crystal	symmetry	system	theory	remark	result
bare Mo(110)	-	reaction Mo(PhEt)2 → C16H19Mo* + H* (by C-H scission; Mo(PhEt)2 = bis(ethylbenzene)molybdenum) at a full inhibitor layer of (dimethylamino)trimethylsilane (bound by SiMe3(NMe2) → SiC5H14N* + ½ H2; 2.0 per nm²), less one molecule per cell,, 1.54 nm² cell, gas at 10 Pa	transition-state theory on optB88-vdW//r2SCAN+rVV10	not checked against measurements; a structure isn't fully relaxed; with estimated vibrations	log10 of the reactive sticking probability at 250 °C 0.0
the gas-phase dissociation AlH2(AsH3) → AlH(AsH3) + H	-	-	PBE0-D3(BJ)//ωB97X-D3(BJ)	not checked against measurements	BDE at 0 K 2.35 eV
orthorhombic AlCu3	No. 59	antisite mixing between the sublattices, long-range order parameter 0.00, where 1 is ordered and 0 random	DFT (PBEsol)	-	root mean square deviation (RMSD) of atomic positions from the lattice sites 0.08 Å; largest principal strain against the perfect crystal at equal volume (in any cell, uncertain by up to 2 points) 0.5 %
the gas-phase dissociative electron attachment e⁻ + NBr3 → NBr2⁻ (as loosely held pieces) + Br	-	-	B2GP-PLYP-D3(BJ)//ωB97X-D3(BJ)	not checked against measurements	thermodynamic threshold (T = 0 K) -1.13 eV